Formula	Space group	System	Theory	Remark	Result	lab value
HfO2	P4_2/nmc	(100) facet, 5.4 Å film	PBE	-	EA 2.21 eV	HfO2 (phase not stated): electron affinity = 2.5 eV
GeSi2N4	P2_1/m	-	PBE0@PBE	-	calculated direct band gap 6.111 eV	-
Hg2ZnTe3	P1	Sb substituting for Te (site 3 of 6), 1 in 12	RPBE	-	calculated ε(lowest unoccupied) − ε(highest occupied) 0.000 eV	-
Pb3GeSSe2Te	-	sheet	PBE	-	mixing energy relative to isostructural Pb4SSe2Te and Ge4SSe2Te sheets -4.494 meV atom⁻¹	-
Co2Ni3Al5	Cmmm	neutral antisite nickel on the aluminum sublattice (Ni_{Al}) (next to 6 Co and 2 Ni), 40-atom cell, from the pure elements	MACE-MPA-0 (machine-learned potential)	-	energy of formation 1.36 eV	-
Cu3In2AlO6	C2/m	(010) facet, 9.6 Å film	LDA	-	calculated direct band gap 0.230 eV	-
2H-CrSe2	-	neutral selenium vacancy (V_{Se}), under +1% of biaxial strain in the (0001) plane, 24-atom cell, Se-rich	rev-vdW-DF2	doubtful	energy of formation 2.36 eV	-
LiSbSe2	Cm	(010) facet, 5.6 Å film	HSE06@PBE	-	EA 4.22 eV	-
SnSiO4	P-421m	(100) surface, 4.5 Å film	PBE	-	surface energy σ 0.25 J m-2	-
BiSb5Se3Te6	Cm	-	PBEsol+D3	doubtful: it includes the strain energy of another functional's geometry	E_f -0.22 eV atom⁻¹	-
ordered AlSe0.75S0.25	P3m1	silicon-on-aluminum substitution (Si_{Al}) (site 2 of 4), 1 in 16	PBE+D3(BJ)	doubtful	cell spin magnetic moment 0.111 Bohr magnetons; highest spin moment of any atom 0.004 Bohr magnetons	-
CrN	P-6m2	(11-20) facet, 5.3 Å film	PBE	doubtful	electronic density of states near the Fermi level (within about 0.2 eV) 0.790 states/eV per atom	-
Ta2NbWC4	P3m1	zirconium-on-tantalum substitution (Zr_{Ta}) (site 2 of 2), 1 in 8	PBEsol	-	electronic density of states near the Fermi level (within about 0.4 eV) 0.237 states/eV per atom	-
MgSn2Br6	P-31m	(10-10) facet, 12.2 Å film	LDA	-	surface energy σ 0.24 J m-2	-
Al6As5P	P31m	(10-10) facet, 18.1 Å film	HSE06	-	calculated energy band gap 2.19 eV	-
ordered PbS0.5Te0.5	R-3m	(11-20) facet, 8.9 Å film	LAK	doubtful: it includes the strain energy of another functional's geometry	surface energy σ 0.19 J m-2	-
BiSb3Te6	-	arsenic-on-tellurium substitution (As_{Te}) (site 1 of 6) in a sheet, 1 in 12	PBE	-	unit-cell parameter a 4.277 Å; b-axis length 7.424 Å; separation of the outermost nuclei along the surface normal 7.552 Å; doped-site bond distance d_avg, averaged over the 3 nearest neighbours 2.773 Å; relative change in area per atom -2.207 %	-
PbCd4S5	C2/m	(010) facet, 3.9 Å film	r2SCAN	-	EA 3.57 eV	-
HfSn2S6	C2/m	2D slab, 2 layers	PBE+D3(BJ)	-	mean NN distance 2.561 Å; separation of the outermost nuclei along the surface normal 8.819 Å; mean interlayer spacing ⟨d⟩ 5.851 Å	-
gamma-Si3N4	Fd-3m	neutral Si vacancy (4-fold site), 28-atom cell, N-rich	PBE+D3(BJ)	doubtful: it includes the strain energy of another functional's geometry	energy of formation 7.25 eV	-
ZnSiO3	C2/m	neutral silicon vacancy (V_{Si}), 30-atom cell, from the pure elements	r²SCAN+rVV10	doubtful: it includes the strain energy of another functional's geometry	energy of formation 13.84 eV	-
hexagonal GaP	-	(11-20) facet, 15.3 Å film	HSE06@PBE	-	ionization energy 5.70 eV	GaP (F-43m): ionisation energy = 6.01 eV
ordered Rb3P0.5As0.5	P-6m2	(11-20) facet, 6.1 Å film	PBE	doubtful: the cells may differ in a second way, such as a distortion that only some of them made, so their differences needn't come from the stated change	surface energy σ 0.10 J m-2	-
TiVGe2Si2	F222	-	r²SCAN+rVV10+SOC	-	electronic density of states near the Fermi level (within about 0.4 eV) 0.354 states/eV per atom	-